Hf8Ge(CN2)3N10 (space group P-3m1) | r2SCANh | cell volume per atom: 12.7 A^3/atom
TaGe (space group Pnma) | DFT-r2SCAN | K0: 182 GPa
tetragonal Cu₈Mn (space group I4/mmm) | r2SCAN+rVV10 | net magnetic moment μ: 0.00 Bohr magnetons per atom
monoclinic Sc₅GeS₅ (010) (space group C2/m) | DFT-r2SCAN | γ_surf: 0.62 J/m^2
orthorhombic WAl₂O₆ (space group Pbcn) | DFT-HSE06 | calculated Eg (direct): 4.07 eV | calculated SOC-corrected band gap: 3.97 eV
monoclinic NbRuO₄ (space group C2/m), non-spin-polarized | DFT-r2SCAN | cell volume per atom: 11.1 A^3/atom
RbAsO2 (space group Pbcm) | DFT-r2SCAN | net magnetic moment μ: 0.00 Bohr magnetons per atom
dolomite-type BaTi(BO3)2 (space group R-3) | DFT-r2SCAN | r2SCAN electronic dielectric constant: 3.82